Calculated properties

| Formula | Symmetry | System | Theory | Remark | Result | observed |
|---|---|---|---|---|---|---|
| Sr3In2P4 | Pnnm, no. 58 | - | an optimally tuned hybrid (PBE-based, with a spin-orbit correction) | - | calculated direct–fundamental bandgap difference (optimally tuned hybrid functional) 0.00 eV | - |
| KDyO2 | R-3m, no. 166 | - | r²SCAN | - | self-trapped hole (STH) level above Ev 1.43 eV; self-trapping energy of the hole polaron 0.483 eV | - |
| Cd2Ta2O7 | Fd-3m, no. 227 | - | r2SCAN+rVV10 | - | formation enthalpy -2.5 eV/atom | - |
| Ga2TeSe2 | I41md, no. 109 | - | r2SCAN+rVV10 | - | formation enthalpy -0.6 eV/atom | - |
| Sr2Pd2Sb(101) | C2/c, no. 15 | - | r²SCAN | - | surface energy γ 0.7 J/m^2 | - |
| Pu2Pd2In | P4/mbm, no. 127 | - | r²SCAN | - | maximum magnetic moment on an individual atom 4.90 Bohr magnetons; magnetization 0.00 T; unsigned degree of spin polarisation at EF 0.00 %; energy of the lowest non-ferromagnetic order relative to the ferromagnetic state -43 meV per magnetic atom | - |
| α-ZnP2O6 | - | - | r2SCAN+rVV10 | - | net magnetization 0.0 Bohr magnetons per atom | - |
| antiperovskite Gd3AlC | - | - | r²SCAN | - | maximum magnetic moment on an individual atom 7.00 Bohr magnetons; magnetization 0.00 T; unsigned degree of spin polarisation at EF 0.00 %; energy of the lowest non-ferromagnetic order relative to the ferromagnetic state -14 meV per magnetic atom | - |
| MgCd2O3 | P-3m1, no. 164 | - | HSE | - | n-type Fermi surface complexity factor Nv*K* from HSE06 1; HSE06 conduction-band effective mass in the light-mass direction 0.22 m0; HSE06 electron effective mass along the heaviest direction 0.24 m0; assured HSE06 conduction-band complexity factor 1; assured m*_DOS,e (HSE06) 0.23 m0; smallest HSE06 direct gap between the first and second conduction bands near the band edge (up to 5 eV) 3.69 eV | - |
| ZrSi2O6 | C2/c, no. 15 | interstitial P atom | r2SCAN, against HSE06's band edges | - | EC − ED 3.18 eV; acceptor energy level EA measured from the top of the valence band 4.43 eV; deepest defect energy level (above the VBM or below the CBM, whichever is closer) 3.31 eV | - |
| As2Se3 | R-3m, no. 166 | - | HSE06+D3 | - | calculated minimum direct band gap 0.59 eV; calculated SOC-corrected band gap 0.50 eV; theoretical density 5.94 g cm⁻³; E_compound − E_competing phases 21 meV per atom | As2Se3 (amorphous): optical gap 1.76 eV (298 K, Tauc gap), density 4.56 g/cm³; As2Se3 (phase not stated): smallest direct gap 2.2 eV (single crystal, optical absorption and photoconduction) |
| chalcopyrite ZnGeSb2 | - | interstitial Li atom | a hydrogen-like model (on r2SCAN's band mass) | a hydrogen-like estimate | EC − ED 0.00 eV; deepest defect energy level (above the VBM or below the CBM, whichever is closer) 0.00 eV | - |
| wolframite-type ScNbO4(010) | - | - | band alignment (HSE06, as a correction to r2SCAN) | - | ΔEc relative to GaN (HSE06) 0.36 eV; HSE06 hole injection barrier from GaN 1.65 eV; HSE06 limiting barrier height from GaN at the most stable surface 0.36 eV | - |
| TaV2C2 | R-3m, no. 166 | interstitial B atom | r²SCAN | - | change in total magnetization of the cell upon insertion of one B atom 0.00 Bohr magnetons | - |
| V4SiC2 | Cmcm, no. 63 | interstitial N atom | r²SCAN | - | single-atom nitrogen binding energy in the host -0.55 eV; partial atomic volume of a single added N atom 7.7 Å3; change in total magnetization of the cell upon insertion of one N atom 0.00 Bohr magnetons | - |
| SnTe5(110) | P2/m, no. 10 | - | r2SCAN+rVV10 | - | surface energy γ 0.3 J/m^2 | - |
| Ag2MgTe2(01-11) | P-3m1, no. 164 | - | r2SCAN+rVV10 | - | surface energy γ 0.6 J/m^2 | - |
| Ni5InAl2 | I4/mmm, no. 139 | - | r²SCAN | - | bulk elastic modulus 173 GPa | - |
| Ca3SnSe4 | P4/mmm | - | HSE | or more | HSE06 hole effective mass along the heaviest direction 50 m0 | - |
| WRh2Zn | I4/mmm, no. 139 | - | r²SCAN | - | modulus of elasticity in shear 92 GPa; modulus of elasticity 246 GPa | - |
| K6Si2O7 | P21/c, no. 14 | - | DD-RSH-CAM | - | calculated energy by which the lowest direct gap exceeds the band gap with the DD-RSH-CAM functional 0.00 eV | - |
| Rb3Nb(O2)4 | I-42m, no. 121 | - | r²SCAN | - | bulk elastic modulus 34 GPa | - |
| Sr5Fe5O14(310) | C2/m, no. 12 | - | r²SCAN | - | vacuum work function 4.9 eV | - |
| Sc2NiAs | Amm2 | - | RPA on RPBE's orbitals, for r2SCAN+rVV10's lowest face | - | RPA surface energy 1.37 J/m^2 | - |